Relaxed structures from a DFT study of these cases:
- Si on Ga's site with added H near the interface of Al2O3 on cation-terminated In0.5Ga0.5As(001)
- Si on Ga's site near the interface of Al2O3 on cation-terminated In0.5Ga0.5As(001)

They can include metastable forms and reference structures, such as a clean host or a free molecule. Learned potentials proposed many of the starting structures, and made any amorphous part.

A periodic cell (Al58As48Ga27H3In28O98Si, charge +2), relaxed in r2SCAN:
263
Lattice="11.849 0 0 0 11.7451 0 0.4268 0.5867 31.418" pbc="T T T"
In 6.545 5.631 0.01
In 0.479 0.112 0.05
Ga 9.112 3.137 0.096
O 7.9 10.601 0.132
Ga 2.672 3.313 0.23
In 11.449 6.61 0.268
In 6.152 0.065 0.451
Ga 8.998 9.282 0.847
Ga 2.93 9.171 0.856
As 4.402 4.746 1.511
As 7.667 1.816 1.656
As 10.277 4.717 1.659
As 7.557 7.471 1.741
As 1.703 1.667 1.822
As 1.568 7.469 1.829
As 10.572 10.788 1.886
As 4.444 10.635 2.004
In 0.076 3.227 3.101
In 5.946 3.276 3.062
Ga 9.042 0.379 3.212
Ga 3.132 6.089 3.177
Ga 8.907 6.08 3.232
In 6.024 8.968 3.266
In 0.11 9.122 3.304
Ga 3.033 0.356 3.385
As 1.715 4.642 4.626
As 7.659 10.55 4.614
As 4.488 1.809 4.713
As 10.335 1.854 4.706
As 7.546 4.634 4.689
As 4.359 7.604 4.727
As 10.322 7.582 4.669
As 1.714 10.553 4.79
In 6.06 0.251 6.111
In 11.911 0.319 6.134
Ga 3.065 3.229 6.137
In 0.125 6.137 6.094
In 6.003 6.146 6.145
Ga 8.986 9.092 6.105
Ga 8.953 3.242 6.168
Ga 3.056 9.09 6.217
As 7.625 1.728 7.631
As 1.691 1.765 7.612
As 4.407 4.689 7.63
As 10.352 4.707 7.615
As 1.677 7.606 7.639
As 7.609 7.647 7.597
As 4.444 10.571 7.64
As 10.337 10.555 7.604
Ga 8.999 6.207 9.036
Ga 3.042 0.289 9.057
Ga 8.993 0.266 9.07
In 6.023 3.216 9.053
In 11.943 3.226 9.075
Ga 3.051 6.148 9.075
In 6.015 9.079 9.093
In 11.918 9.086 9.071
As 4.403 1.773 10.53
As 7.621 4.742 10.498
As 1.662 10.565 10.543
As 10.358 1.732 10.565
As 1.675 4.716 10.559
As 4.419 7.59 10.566
As 10.356 7.613 10.592
As 7.645 10.533 10.567
In 5.985 0.246 11.928
Ga 9.047 3.33 11.907
Ga 3.054 3.26 11.972
In 6.045 6.152 12.042
Ga 8.931 9.018 12.031
Ga 3.005 9.052 11.953
In 11.985 0.318 12.052
In 11.95 6.146 12.078
As 7.414 2.043 13.252
As 4.414 10.486 13.366
As 1.725 1.825 13.48
As 4.407 4.695 13.489
As 1.668 7.662 13.548
As 10.366 10.485 13.519
As 10.378 4.634 13.559
As 7.678 7.542 13.576
H 8.423 1.168 14.127
Ga 3.124 12.016 14.744
Ga 3.056 6.152 14.938
In 6.031 9.101 14.856
In 11.973 3.184 15.064
In 5.92 3.279 15.079
Ga 9.052 6.06 15.083
In 11.849 8.945 15.132
Si 9.28 11.713 15.183
As 1.662 10.693 16.192
As 7.508 10.779 16.3
As 4.526 1.462 16.357
As 4.533 7.576 16.397
As 10.442 1.475 16.52
As 1.784 4.69 16.478
As 7.686 4.534 16.557
As 10.408 7.407 16.722
Ga 2.938 9.064 17.441
Ga 8.821 9.088 17.551
Ga 3.086 2.912 17.654
In 6.444 6.448 17.822
Ga 8.884 2.763 17.996
In 0.625 0.362 18.136
O 1.547 8.017 18.14
In 6.045 0.491 18.385
In 0.62 6.161 18.352
O 7.363 8.217 18.369
O 1.621 2.142 18.593
O 7.867 1.482 18.934
O 4.357 3.35 18.94
H 9.809 3.587 18.924
O 2.786 10.065 19.092
O 8.761 10.2 19.108
O 3.346 6.023 19.514
O 4.271 0.738 19.614
Al 1.348 8.963 19.604
O 5.737 10.328 19.635
O 0.739 4.628 19.797
Al 4.579 4.855 19.798
O 6.065 5.858 19.792
Al 7.226 9.344 19.762
O 11.5 9.355 19.799
O 11.693 11.782 19.996
Al 1.16 2.958 20.101
Al 10.209 10.675 20.144
Al 4.024 10.817 20.163
O 11.866 6.994 20.466
Al 4.378 2.268 20.619
Al 8.036 1.484 20.775
O 11.471 2.518 20.824
O 6.289 2.206 20.874
O 2.314 8.339 20.942
Al 3.118 6.819 21.015
O 9.595 0.5 21.118
O 2.62 2.944 21.098
O 7.204 8.242 21.177
Al 0.48 5.534 21.28
Al 11.025 8.357 21.331
O 4.774 4.032 21.377
Al 6.222 6.734 21.374
O 9.606 9.547 21.391
O 8.586 3.113 21.485
Al 11.439 0.885 21.693
O 3.22 10.626 21.805
Al 6.724 3.695 21.91
O 7.359 11.923 21.915
Al 10.311 3.309 21.956
O 2.146 5.672 22.006
O 4.575 6.931 21.984
O 4.326 1.195 22.186
O 10.972 4.931 22.241
O 1.28 0.937 22.4
O 6.948 5.445 22.352
O 9.924 7.402 22.45
Al 3.081 4.09 22.46
Al 8.518 8.563 22.489
O 0.367 9.076 22.498
Al 2.186 9.254 22.473
Al 6.003 1.071 22.637
Al 8.997 11.499 22.825
Al 2.893 12.097 22.85
O 10.878 11.441 23.036
O 11.031 2.301 23.234
O 6.541 2.687 23.349
Al 10.287 6.057 23.51
O 1.62 3.756 23.612
O 2.906 8.102 23.633
O 4.187 4.748 23.705
O 8.575 9.965 23.663
Al 1.086 2.063 23.817
Al 3.83 6.56 23.832
O 7.632 7.688 23.809
Al 11.833 10.229 23.819
O 8.85 1.181 23.946
Al 7.27 5.996 24.052
O 1.825 10.343 24.058
O 8.96 5.177 24.232
O 6.195 0.454 24.384
O 2.823 1.295 24.373
O 11.781 6.373 24.433
Al 7.345 1.783 24.617
Al 1.203 5.118 24.741
O 5.328 6.816 24.721
Al 10.332 1.675 24.907
Al 8.198 8.934 25.093
Al 2.433 8.988 25.101
O 12.111 1.448 25.237
Al 5.065 4.615 25.249
O 6.819 4.768 25.243
O 11.045 9.55 25.23
O 2.657 5.948 25.252
O 6.382 9.537 25.383
O 9.498 7.551 25.534
Al 8.561 4.14 25.707
Al 11.433 7.773 25.709
O 10.264 3.358 25.769
Al 3.718 1.447 25.904
Al 5.425 8.156 25.897
Al 6.101 11.211 25.863
O 4.661 3.001 25.972
O 7.855 2.52 26.078
O 1.273 8.318 26.211
O 3.758 8.751 26.214
O 9.765 0.491 26.264
O 1.061 4.301 26.313
O 4.59 11.781 26.544
O 8.615 9.688 26.69
Al 10.305 10.501 26.701
Al 0.758 1.043 26.85
O 4.559 5.344 26.898
Al 2.647 5.098 27.031
Al 9.399 6.646 27.05
O 11.165 6.565 27.047
O 2.414 1.481 27.133
Al 11.438 3.664 27.091
O 6.601 7.46 27.076
O 12.114 11.168 27.059
O 6.967 12.046 27.205
O 8.752 5.032 27.252
Al 8.481 1.265 27.37
Al 2.624 8.091 27.6
Al 4.887 3.65 27.746
O 11.566 2.067 27.869
O 1.941 6.449 27.983
Al 7.65 8.826 28.034
Al 5.627 6.321 28.124
O 3.133 3.802 28.215
O 10.837 9.444 28.209
Al 12.129 6.203 28.449
O 4.191 7.549 28.401
O 6.07 9.703 28.428
Al 5.435 12.086 28.362
O 4.938 2.076 28.473
O 8.84 2.653 28.545
O 6.297 4.603 28.474
O 8.884 7.456 28.462
Al 12.226 10.41 28.62
Al 8.043 4.208 28.721
O 11.766 4.492 28.687
O 1.975 9.517 28.688
Al 3.105 1.943 28.767
O 9.254 12.033 28.811
Al 10.561 1.416 29.225
O 3.729 11.893 29.153
Al 5.21 8.558 29.427
Al 10.008 8.467 29.46
O 8.447 9.488 29.525
O 6.209 7.109 29.74
O 11.448 7.179 29.68
O 11.761 11.772 29.716
Al 3.036 10.464 29.764
Al 8.095 11.148 29.79
O 6.538 12.012 29.834
O 1.741 2.132 29.925
Al 0.651 3.535 30.021
O 8.346 4.745 30.435
O 10.906 2.676 30.574
O 4.194 9.371 30.585
H 4.152 3.263 30.688
O 1.498 4.653 31.071
O 10.477 8.813 31.181
O 2.148 10.771 31.251

A periodic cell (Al58As48Ga27H3In28O98Si, charge +2), relaxed in r2SCAN:
263
Lattice="11.849 0 0 0 11.7451 0 0.4268 0.5867 31.418" pbc="T T T"
In 6.544 5.631 0.008
In 0.48 0.11 0.051
Ga 9.111 3.136 0.098
O 7.903 10.6 0.133
Ga 2.673 3.308 0.227
In 11.45 6.608 0.267
In 6.155 0.062 0.456
Ga 8.998 9.279 0.847
Ga 2.931 9.165 0.857
As 4.409 4.736 1.509
As 7.676 1.807 1.663
As 10.285 4.711 1.659
As 7.564 7.463 1.742
As 1.712 1.659 1.821
As 1.574 7.46 1.83
As 10.579 10.777 1.884
As 4.451 10.624 2.006
In 0.085 3.218 3.1
In 5.953 3.268 3.064
Ga 9.056 0.362 3.214
Ga 3.14 6.077 3.177
Ga 8.915 6.07 3.233
In 6.032 8.957 3.269
In 0.116 9.113 3.306
Ga 3.041 0.346 3.386
As 1.73 4.625 4.628
As 7.676 10.528 4.619
As 4.5 1.796 4.715
As 10.354 1.833 4.706
As 7.557 4.622 4.69
As 4.374 7.585 4.728
As 10.332 7.568 4.672
As 1.725 10.541 4.79
In 6.083 0.241 6.106
In 0.086 0.31 6.145
Ga 3.082 3.214 6.147
In 0.139 6.121 6.09
Ga 8.996 9.065 6.119
Ga 8.963 3.215 6.158
In 6.017 6.132 6.154
Ga 3.071 9.074 6.209
As 1.722 1.745 7.632
As 7.635 1.719 7.637
As 4.431 4.668 7.642
As 10.372 4.668 7.596
As 1.699 7.585 7.632
As 7.628 7.611 7.622
As 4.473 10.55 7.623
As 10.346 10.547 7.604
Ga 9.007 6.117 9.037
In 11.933 9.069 9.047
Ga 3.107 0.273 9.06
Ga 9.003 0.256 9.074
In 6.041 3.2 9.083
In 11.958 3.211 9.079
Ga 3.072 6.131 9.077
In 6.029 9.067 9.095
As 10.383 7.546 10.533
As 1.712 10.532 10.501
As 4.456 1.741 10.576
As 10.362 1.729 10.574
As 1.701 4.693 10.56
As 7.652 4.675 10.564
As 4.447 7.565 10.57
As 7.644 10.535 10.568
Ga 8.943 8.947 11.929
Ga 3.03 9.032 11.945
In 0.207 0.323 11.974
In 6.061 0.264 12.024
Ga 3.077 3.238 11.982
Ga 9.072 3.266 12.017
In 6.077 6.14 12.059
In 11.983 6.139 12.068
As 10.581 10.249 13.244
As 4.39 10.512 13.357
As 1.699 1.845 13.489
As 7.645 1.835 13.535
As 4.458 4.652 13.492
As 1.719 7.626 13.549
As 10.382 4.687 13.568
As 7.675 7.59 13.581
H 9.616 11.184 14.119
Ga 3.099 0.292 14.746
Ga 3.099 6.123 14.938
In 5.992 9.144 14.852
In 5.95 3.236 15.092
In 11.945 3.235 15.075
Ga 9.036 6.1 15.092
In 11.871 8.897 15.124
Si 8.765 0.594 15.179
As 1.612 10.72 16.18
As 7.459 10.82 16.311
As 4.492 1.476 16.37
As 4.514 7.61 16.396
As 10.388 1.569 16.528
As 1.78 4.715 16.482
As 7.653 4.585 16.567
As 10.385 7.443 16.739
Ga 2.907 9.101 17.428
Ga 8.815 9.17 17.541
Ga 3.061 2.935 17.659
In 6.422 6.507 17.825
Ga 8.842 2.86 18.029
In 0.581 0.38 18.134
O 1.532 8.042 18.139
In 6.028 0.508 18.389
In 0.605 6.187 18.355
O 7.362 8.271 18.353
O 1.589 2.156 18.587
O 7.848 1.53 18.935
O 4.339 3.366 18.941
H 9.76 3.661 18.982
O 2.77 10.091 19.088
O 8.75 10.245 19.119
O 3.337 6.043 19.512
O 4.257 0.757 19.618
Al 1.339 8.987 19.605
O 5.723 10.346 19.648
O 0.726 4.645 19.794
Al 4.57 4.874 19.794
O 6.054 5.883 19.789
Al 7.219 9.372 19.765
O 11.49 9.376 19.803
O 11.679 11.804 20.003
Al 1.142 2.974 20.099
Al 10.199 10.697 20.154
Al 4.01 10.835 20.164
O 11.855 7.01 20.466
Al 4.364 2.286 20.619
Al 8.024 1.504 20.777
O 11.455 2.538 20.826
O 6.274 2.223 20.883
O 2.306 8.358 20.939
Al 3.109 6.836 21.014
O 9.583 0.521 21.127
O 2.605 2.961 21.094
O 7.197 8.258 21.174
Al 0.468 5.55 21.28
Al 11.016 8.374 21.331
O 4.76 4.052 21.374
Al 6.213 6.752 21.374
O 9.597 9.563 21.394
O 8.571 3.13 21.494
Al 11.425 0.907 21.702
O 3.208 10.642 21.806
Al 6.712 3.712 21.917
O 7.347 11.94 21.915
Al 10.297 3.327 21.962
O 2.135 5.687 22.004
O 4.565 6.947 21.985
O 4.312 1.215 22.189
O 10.961 4.948 22.243
O 1.27 0.954 22.403
O 6.936 5.462 22.354
Al 3.071 4.107 22.457
O 9.917 7.418 22.452
Al 8.51 8.578 22.489
O 0.359 9.091 22.498
Al 2.177 9.268 22.475
Al 5.99 1.089 22.637
Al 8.984 11.516 22.828
Al 2.882 12.113 22.85
O 10.867 11.456 23.042
O 11.021 2.314 23.235
O 6.527 2.703 23.356
Al 10.277 6.074 23.515
O 1.612 3.77 23.612
O 2.898 8.114 23.633
O 4.178 4.76 23.705
O 8.565 9.98 23.664
Al 1.08 2.078 23.821
Al 3.825 6.572 23.833
O 7.627 7.701 23.809
Al 11.824 10.241 23.82
O 8.838 1.196 23.949
Al 7.257 6.011 24.055
O 1.816 10.355 24.061
O 8.951 5.19 24.233
O 6.183 0.467 24.384
O 2.813 1.305 24.377
O 11.775 6.386 24.434
Al 7.332 1.796 24.621
Al 1.196 5.132 24.742
O 5.325 6.829 24.718
Al 10.323 1.685 24.908
Al 8.193 8.945 25.094
Al 2.426 8.999 25.102
O 12.104 1.461 25.239
Al 5.058 4.615 25.247
O 6.811 4.777 25.243
O 11.039 9.559 25.231
O 2.651 5.96 25.254
O 6.378 9.547 25.385
O 9.493 7.558 25.534
Al 8.553 4.15 25.707
Al 11.429 7.783 25.711
O 10.257 3.368 25.771
Al 3.712 1.45 25.905
Al 5.421 8.165 25.899
Al 6.095 11.221 25.862
O 4.657 3.003 25.971
O 7.847 2.53 26.082
O 1.268 8.327 26.213
O 3.753 8.76 26.213
O 9.759 0.499 26.263
O 1.056 4.31 26.312
O 4.584 11.785 26.545
O 8.612 9.696 26.692
Al 10.301 10.509 26.703
Al 0.754 1.05 26.849
O 4.556 5.347 26.895
Al 2.644 5.104 27.031
O 11.16 6.57 27.046
Al 9.395 6.651 27.049
O 2.409 1.484 27.136
Al 11.434 3.67 27.09
O 6.598 7.466 27.074
O 12.108 11.174 27.058
O 6.962 12.052 27.204
O 8.746 5.039 27.254
Al 8.476 1.271 27.371
Al 2.621 8.096 27.598
Al 4.883 3.653 27.745
O 11.562 2.073 27.87
O 1.938 6.454 27.983
Al 7.648 8.832 28.035
Al 5.625 6.325 28.121
O 3.129 3.806 28.213
O 10.836 9.447 28.208
Al 12.127 6.206 28.446
O 4.19 7.553 28.397
O 6.069 9.707 28.43
Al 5.433 12.09 28.364
O 4.935 2.08 28.473
O 8.837 2.657 28.546
O 6.293 4.606 28.474
O 8.882 7.461 28.461
Al 12.224 10.414 28.618
Al 8.04 4.212 28.721
O 11.765 4.496 28.687
O 1.974 9.522 28.687
Al 3.102 1.947 28.768
O 9.252 12.036 28.809
Al 10.559 1.419 29.225
O 3.728 11.896 29.157
Al 5.209 8.56 29.426
Al 10.007 8.469 29.459
O 8.447 9.491 29.526
O 6.206 7.111 29.739
O 11.447 7.181 29.679
O 11.761 11.775 29.715
Al 3.036 10.466 29.765
Al 8.096 11.151 29.791
O 6.538 12.016 29.836
O 1.739 2.134 29.925
Al 0.65 3.537 30.021
O 8.344 4.744 30.437
O 10.905 2.677 30.574
O 4.193 9.371 30.584
H 4.152 3.26 30.682
O 1.5 4.651 31.073
O 10.478 8.812 31.18
O 2.149 10.768 31.254

A periodic cell (Al58As48Ga27H3In28O98Si, charge +1, net moment 1 μB), relaxed in r2SCAN:
263
Lattice="11.849 0 0 0 11.7451 0 0.4268 0.5867 31.418" pbc="T T T"
In 6.54 5.626 0.018
In 0.469 0.119 0.054
Ga 9.107 3.138 0.103
O 7.886 10.6 0.134
Ga 2.669 3.314 0.235
In 11.453 6.595 0.271
In 6.141 0.064 0.457
Ga 8.985 9.276 0.842
Ga 2.912 9.173 0.854
As 4.396 4.737 1.506
As 7.66 1.811 1.653
As 10.269 4.712 1.66
As 7.546 7.465 1.736
As 1.694 1.665 1.818
As 1.562 7.464 1.825
As 10.558 10.781 1.877
As 4.431 10.628 2.001
In 0.061 3.213 3.105
In 5.932 3.262 3.063
Ga 9.028 0.361 3.211
Ga 3.119 6.076 3.174
Ga 8.891 6.07 3.231
In 6.006 8.954 3.265
In 0.087 9.11 3.299
Ga 3.014 0.342 3.384
As 1.707 4.624 4.615
As 7.645 10.527 4.606
As 4.472 1.79 4.704
As 10.319 1.835 4.696
As 7.532 4.619 4.679
As 4.345 7.583 4.718
As 10.306 7.564 4.659
As 1.693 10.536 4.779
In 6.039 0.225 6.103
In 11.889 0.3 6.132
Ga 3.051 3.205 6.136
In 0.106 6.111 6.081
In 5.982 6.12 6.145
Ga 8.961 9.057 6.107
Ga 8.936 3.219 6.161
Ga 3.03 9.063 6.205
As 1.671 1.742 7.598
As 7.603 1.705 7.608
As 4.395 4.656 7.625
As 10.34 4.678 7.594
As 1.656 7.572 7.62
As 7.59 7.604 7.596
As 4.42 10.539 7.613
As 10.31 10.53 7.583
Ga 3.021 0.256 9.041
Ga 8.976 6.141 9.043
In 11.891 9.056 9.045
Ga 8.954 0.232 9.057
In 6.019 3.189 9.06
In 11.924 3.202 9.069
Ga 3.027 6.111 9.067
In 5.974 9.037 9.074
As 4.39 1.728 10.498
As 10.329 1.701 10.523
As 7.635 4.663 10.525
As 4.391 7.544 10.549
As 1.646 10.515 10.507
As 7.578 10.508 10.53
As 1.654 4.684 10.557
As 10.312 7.599 10.554
In 5.951 0.231 11.945
Ga 2.971 9.004 11.944
In 11.911 0.232 11.988
Ga 3.057 3.209 11.951
Ga 9.016 3.202 11.978
In 6.041 6.109 12.008
In 11.922 6.16 12.038
Ga 8.883 9.009 11.994
As 1.727 1.697 13.385
As 7.549 1.741 13.402
As 4.368 10.441 13.353
As 4.454 4.617 13.455
As 10.38 4.637 13.515
As 10.238 10.508 13.456
As 7.609 7.54 13.557
As 1.627 7.646 13.554
Si 8.839 11.97 14.723
Ga 3.054 11.915 14.781
In 0.262 3.2 14.903
Ga 3.109 6.132 14.878
In 5.972 9.104 14.895
In 5.96 3.151 15.035
Ga 8.992 6.045 15.044
In 11.692 8.953 15.056
H 9.382 2.811 15.327
As 10.11 1.736 16.098
As 1.477 10.672 16.221
As 7.483 10.804 16.247
As 4.508 1.381 16.339
As 1.94 4.561 16.381
As 4.427 7.61 16.42
As 7.591 4.559 16.572
As 10.301 7.426 16.673
Ga 2.736 9.009 17.505
Ga 8.772 9.165 17.504
Ga 3.156 2.834 17.666
In 6.37 6.515 17.803
Ga 8.822 2.814 18.017
In 0.398 5.872 17.998
O 1.448 7.825 18.193
In 6.072 0.442 18.331
O 7.339 8.254 18.365
O 1.702 2.072 18.649
In 1.315 11.743 18.603
O 7.876 1.492 18.945
H 9.87 3.564 18.876
O 4.416 3.328 18.951
O 2.858 10.217 19.003
O 8.753 10.216 19.136
O 3.491 6.044 19.506
O 4.29 0.744 19.63
O 5.764 10.323 19.688
O 0.797 4.68 19.78
Al 4.671 4.84 19.789
O 6.163 5.839 19.798
Al 0.948 8.348 19.756
Al 7.243 9.35 19.772
O 11.326 9.277 19.836
Al 1.2 2.991 20.085
O 11.778 11.702 20.112
Al 10.198 10.703 20.156
Al 4.083 10.814 20.174
Al 4.415 2.268 20.625
O 11.895 7.097 20.692
Al 8.066 1.489 20.775
O 11.52 2.531 20.817
O 6.32 2.198 20.909
O 2.342 8.353 20.867
Al 3.205 6.843 20.982
O 9.643 0.545 21.104
O 2.656 2.969 21.103
O 7.23 8.254 21.199
Al 0.542 5.549 21.276
O 4.828 4.04 21.384
Al 6.268 6.731 21.367
O 8.615 3.134 21.474
Al 10.921 8.452 21.483
O 9.551 9.694 21.524
Al 11.477 0.897 21.706
O 3.248 10.636 21.801
Al 10.345 3.324 21.93
Al 6.759 3.705 21.918
O 7.402 11.924 21.92
O 2.215 5.701 21.984
O 4.63 6.974 21.994
O 4.354 1.199 22.204
O 10.989 4.965 22.206
O 1.315 0.957 22.418
Al 3.122 4.113 22.45
O 6.987 5.458 22.369
Al 2.195 9.274 22.412
O 9.852 7.453 22.509
O 0.373 9.145 22.517
Al 6.041 1.089 22.626
Al 8.443 8.621 22.559
Al 9.03 11.474 22.816
Al 2.921 12.101 22.873
O 10.901 11.492 23.087
O 11.062 2.34 23.229
O 6.578 2.705 23.36
Al 10.303 6.065 23.489
O 1.637 3.796 23.598
O 2.899 8.122 23.596
O 4.208 4.774 23.701
O 8.542 10 23.746
Al 1.118 2.098 23.817
Al 3.834 6.582 23.809
O 8.877 1.189 23.932
O 7.59 7.714 23.866
Al 11.881 10.296 23.859
Al 7.308 6.004 24.06
O 1.87 10.388 24.056
O 8.989 5.199 24.241
O 6.218 0.467 24.383
O 2.846 1.336 24.381
O 11.786 6.399 24.419
Al 7.379 1.785 24.611
Al 1.213 5.144 24.736
O 5.299 6.815 24.757
Al 10.355 1.68 24.884
Al 2.447 9.003 25.073
O 12.135 1.467 25.233
O 2.664 5.971 25.247
Al 8.184 8.951 25.15
O 11.06 9.579 25.235
Al 5.078 4.685 25.255
O 6.84 4.8 25.26
O 6.374 9.556 25.424
O 9.498 7.583 25.56
Al 8.579 4.149 25.711
Al 11.435 7.8 25.706
O 10.278 3.368 25.763
Al 3.734 1.493 25.909
Al 5.424 8.165 25.918
Al 6.105 11.239 25.865
O 4.667 3.053 25.973
O 7.869 2.532 26.076
O 1.283 8.339 26.187
O 3.759 8.778 26.202
O 9.778 0.507 26.261
O 1.069 4.324 26.307
O 4.601 11.821 26.548
O 8.622 9.711 26.729
Al 10.312 10.521 26.71
Al 0.772 1.065 26.85
O 4.564 5.378 26.917
Al 2.656 5.123 27.028
O 11.179 6.584 27.042
O 2.425 1.51 27.137
Al 11.448 3.679 27.085
Al 9.412 6.66 27.062
O 6.618 7.476 27.087
O 12.124 11.19 27.06
O 6.974 12.066 27.21
O 8.775 5.041 27.258
Al 8.492 1.277 27.365
Al 2.631 8.12 27.585
Al 4.892 3.68 27.744
O 11.573 2.085 27.866
O 1.951 6.477 27.975
Al 5.637 6.341 28.133
Al 7.664 8.835 28.062
O 3.136 3.829 28.217
O 10.855 9.455 28.212
Al 12.143 6.219 28.444
O 4.203 7.584 28.387
Al 5.443 12.124 28.363
O 4.942 2.107 28.473
O 8.855 2.663 28.543
O 6.312 4.62 28.47
O 8.898 7.462 28.48
O 6.096 9.713 28.462
Al 0.388 10.431 28.621
Al 8.055 4.218 28.722
O 11.776 4.509 28.681
O 1.988 9.543 28.676
Al 3.11 1.973 28.773
O 9.258 12.042 28.809
Al 10.56 1.436 29.22
O 3.74 11.918 29.158
Al 5.214 8.572 29.438
Al 10.028 8.477 29.469
O 8.473 9.499 29.542
O 11.466 7.191 29.678
O 11.761 11.79 29.712
O 6.201 7.116 29.751
Al 3.045 10.486 29.761
Al 8.095 11.159 29.789
O 6.545 12.04 29.832
O 1.738 2.147 29.919
Al 0.65 3.548 30.02
O 8.347 4.748 30.436
O 10.906 2.689 30.57
O 4.19 9.384 30.585
H 4.136 3.25 30.685
O 1.499 4.666 31.069
O 10.484 8.806 31.192
O 2.14 10.78 31.24
